First-principles data

With MACE-MPA-0 (machine-learned potential), we obtain for CsHg2P [I41/amd] (remark: doubtful: it relaxed to a cell whose proportions differ from the given one's by over 8%) a formation enthalpy of 0.06 eV/atom.